Simulation summary

Q: What does HSE06+SOC give for positive charge carriers (holes) in ordered ZnTe₀.₁₂₅Se₀.₈₇₅ in F4̄3m?
A: The max. power factor/τ (T = 300 K) is 6.2 ×10¹⁰ W/(m K² s), the max. power factor/τ (T = 600 K) is 18 ×10¹⁰ W/(m K² s) and the max. power factor/τ (T = 900 K) is 31 ×10¹⁰ W/(m K² s).

Q: What does r²SCAN+SOC give for positive charge carriers (holes) in Cu₂HgSnTe₂S₂ in C2 (remark: The undoped crystal's own electrons and holes change the coefficient by 10 μV/K or more up to 10¹⁹ per cm³ at 300 K, up to 10²⁰ at 600 K and up to 10²⁰ at 900 K, and the second set's often at heavier doping and lower temperature too. Those values, of which some even have their sign reversed, hang on the gap, and on giving electrons and holes the same relaxation time. r2SCAN usually makes a gap too narrow. HSE06 gives these bands a gap of 0.51 eV)?
A: The max. power factor/τ (T = 300 K) is 12 ×10¹⁰ W/(m K² s), the max. power factor/τ (T = 600 K) is 38 ×10¹⁰ W/(m K² s) and the max. power factor/τ (T = 900 K) is 60 ×10¹⁰ W/(m K² s).

Task: estimate the r²SCAN+SOC result for electrons in Ca3AsBr3 in Pm-3m.
Answer: max. power factor/τ (T = 300 K) 11 ×10¹⁰ W/(m K² s), max. power factor/τ (T = 600 K) 33 ×10¹⁰ W/(m K² s) and max. power factor/τ (T = 900 K) 59 ×10¹⁰ W/(m K² s)

Q: What does r²SCAN+SOC give for electron carriers in barium gold oxide BaAu₂O₄ in I4₁/a (remark: The electrons are so heavy that they may hop rather than move in bands, which the calculation assumes)?
A: The max. power factor/τ (T = 300 K) is 9.7 ×10¹⁰ W/(m K² s), the max. power factor/τ (T = 600 K) is 13 ×10¹⁰ W/(m K² s) and the max. power factor/τ (T = 900 K) is 14 ×10¹⁰ W/(m K² s).

Task: estimate the r²SCAN+SOC result for electron carriers in Ag₂CuSbSe₄ in I4̄2m (remark: The undoped crystal's own electrons and holes change the coefficient by 10 μV/K or more up to 10²⁰ per cm³ at 300 K, up to 10²⁰ at 600 K and up to 10²¹ at 900 K, and the second set's often at heavier doping and lower temperature too. Those values, of which some even have their sign reversed, hang on the overlap, and on giving electrons and holes the same relaxation time. r2SCAN can close a real gap).
Answer: max. power factor/τ (T = 300 K) 3.5 ×10¹⁰ W/(m K² s), max. power factor/τ (T = 600 K) 13 ×10¹⁰ W/(m K² s) and max. power factor/τ (T = 900 K) 17 ×10¹⁰ W/(m K² s)

Task: estimate the r²SCAN+SOC result for electron carriers in perovskite bismuth indate in Pna2₁.
Answer: max. power factor/τ (T = 300 K) 14 ×10¹⁰ W/(m K² s), max. power factor/τ (T = 600 K) 23 ×10¹⁰ W/(m K² s) and max. power factor/τ (T = 900 K) 26 ×10¹⁰ W/(m K² s)

Task: estimate the HSE06+SOC result for electrons in YInTeO6 in P-31c.
Answer: max. power factor/τ (T = 300 K) 2.6 ×10¹⁰ W/(m K² s), max. power factor/τ (T = 600 K) 7.1 ×10¹⁰ W/(m K² s) and max. power factor/τ (T = 900 K) 13 ×10¹⁰ W/(m K² s)

Q: What does HSE06+SOC give for holes in Ba4TeSe3 in Pmmm?
A: The largest ratio of power factor to scattering time at 300 K with a thermopower of at least 100 μV/K in magnitude is 9.2 ×10¹⁰ W/(m K² s).

Task: estimate the r²SCAN+SOC result for positive charge carriers (holes) in zincblende aluminum phosphide.
Answer: max. power factor/τ (T = 300 K) 22 ×10¹⁰ W/(m K² s), max. power factor/τ (T = 600 K) 59 ×10¹⁰ W/(m K² s) and max. power factor/τ (T = 900 K) 100 ×10¹⁰ W/(m K² s)

Q: What does r²SCAN+SOC give for positive charge carriers (holes) in thallium samarium sulfide TlSmS₂ in R3̄m?
A: The largest ratio of power factor to scattering time at 900 K with a thermopower of at least 100 μV/K in magnitude is 14 ×10¹⁰ W/(m K² s).

Q: What does HSE06+SOC give for electron carriers in scheelite-type zirconium silicate (remark: The electrons are so heavy that they may hop rather than move in bands, which the calculation assumes)?
A: The max. power factor/τ (T = 300 K) is 18 ×10¹⁰ W/(m K² s), the max. power factor/τ (T = 600 K) is 21 ×10¹⁰ W/(m K² s) and the max. power factor/τ (T = 900 K) is 21 ×10¹⁰ W/(m K² s).

Q: What does HSE06+SOC give for electron carriers in ZnInAlTe₃Se in P1?
A: The max. power factor/τ (T = 300 K) is 7.6 ×10¹⁰ W/(m K² s), the max. power factor/τ (T = 600 K) is 23 ×10¹⁰ W/(m K² s) and the max. power factor/τ (T = 900 K) is 39 ×10¹⁰ W/(m K² s).